First-principles data

| Compound | Symmetry | Functional | Result |
|---|---|---|---|
| Ca4MgTe4S | #71 | DFT-PBEsol | formation energy -1.56 eV per atom |
| MgScAu2Si2 | #187 | MACE-MPA-0 (machine-learned potential) | bulk modulus 93 GPa |
| GaVO4 | #82 | DFT-HSE06 | computed band gap 5.30 eV |
| Ga7PSb6 | #119 | DFT-PBEsol | volume 27.2 Å³ per atom |